First-principles data

LAK predicts that ordered NbMo₀.₅W₀.₅Se₄ in Pm (remark: doubtful: it includes the strain energy of another functional's geometry) has a mixing enthalpy with respect to R3m NbMoSe₄ and R3m NbWSe₄ of -2.092 meV per atom.